Calculated properties

- monoclinic Ga4Al3 intermetallic [C2/m, #12]: DFT (r2SCAN) Im ε_inter at ħω = 0.5 eV 204, Im ε_inter at ħω = 0.75 eV 165, Im ε_inter at ħω = 1 eV 111, Im ε_inter at ħω = 1.25 eV 70, Im ε_inter at ħω = 1.5 eV 47, Im ε_inter at ħω = 2 eV 23
- tetragonal NiSn4 intermetallic [P4/mmm, #123]: DFT (r2SCAN) Im ε_inter at ħω = 3 eV 13, Im ε_inter at ħω = 5 eV 4.6
- Ta4Nb3Mo [P4/mmm]: DFT (r2SCAN) Im ε_inter at ħω = 3 eV 19, Im ε_inter at ħω = 5 eV 21
- Y3AsSe2 [Immm]: DFT (r2SCAN) Im ε_inter at ħω = 3 eV 3.1, Im ε_inter at ħω = 5 eV 7.9